First-principles data

We ran DFT-LDA on P42/nmc tetragonal HfO2, Sr on 3.12% of cation sites, compensating O vacancies on 1.56% of O sites (no applied stress, one SQS realization with cell contents Hf31SrO63) (remark: the same calculation in r2SCAN+rVV10 missed its lab check; the tetragonal cell is distorted, and is tetragonal only on average) and found that its mean static permittivity (at fixed strain) is 29.8, its lowest principal static permittivity (at fixed strain) is 24.3, its middle principal static permittivity (at fixed strain) is 30.2 and its highest principal static permittivity (at fixed strain) is 34.9.
When perovskite-type SrTiO3 in which barium replaces 4 of the strontium atoms in 8 formula units (one quasi-random cell, (001) film at 0% biaxial strain, space group Cc, pseudocubic axes a ≤ b, single domain at 0 K and fixed strain) is calculated with DFT (PBEsol) (remark: the same calculation in r2SCAN+rVV10 missed its lab check; functionals disagree over twofold along one direction; for one orientation of the dopants; the cell is polar, so this may be a frozen ferroelectric's response; omits the quantum motion that keeps real SrTiO3 non-polar), the mean static permittivity is 114, the static permittivity normal to the film is 107, the static permittivity along a is 117, the static permittivity along b is 117 and the static permittivity along c is 107.
We ran DFT (PBEsol) on Zn-doped m-Hf0.5Zr0.5O2 (P21/c), 3.12 cat% Zn, with 1.56% compensating O vacancies (epitaxially strained to the (111) plane of the polar phase at 0% biaxial strain, in its own lowest-energy orientation, single Zr16Hf15ZnO63 SQS) (remark: not checked against measurements; the monoclinic phase is strongly distorted) and found that its mean static permittivity (at fixed strain) is 26.9, its static permittivity normal to the film (at fixed strain, with its long axis at about 55° to the film's normal, its twofold axis at about 55° to the film's normal and the normal within its acute angle) is 22.3, its mean optical permittivity is 5.09, its lowest principal static permittivity (at fixed strain) is 17.5, its middle principal static permittivity (at fixed strain) is 24.2 and its highest principal static permittivity (at fixed strain) is 39.0.
When a rutile cell of 16 TiO2 formula units with 2 Ti replaced with B and 1 O atom removed (lowest-energy arrangement identified, unstressed, P1, a ≤ b in the ideal rutile setting, single-domain constant-strain response at 0 K) is calculated with DFT (PBEsol) (remark: the same calculation in r2SCAN+rVV10 missed its lab check; the cell is polar, so this may be a frozen ferroelectric's response; undoped rutile TiO2 comes out much too soft), the mean static permittivity is 92.0, the static permittivity along a is 82.1, the static permittivity along b is 93.6 and the static permittivity along c is 100.